First-principles data

Task: estimate the r2SCAN+rVV10 result for CoMnPN3 (space group Cc).
Answer: cell volume per atom 10.3 Å³/atom

Q: What does r²SCAN give for Mg2TiO4 (magnesium titanium oxide) (space group Pnma)?
A: The heat of formation is -3.10 eV/atom.
In the lab, Mg2TiO4 (Fd-3m) shows a formation enthalpy of -2163.3 kJ/mol (298 K).

Task: estimate the PBE result for CaUTe2 (calcium uranium telluride) (space group P4/mmm).
Answer: cell volume per atom 28.0 Å³/atom

Task: estimate the PBE result for Ba2PrBiO6 (barium praseodymium bismuth oxide) (space group P21/c) (remark: 4f levels left out).
Answer: computed energy band gap 1.81 eV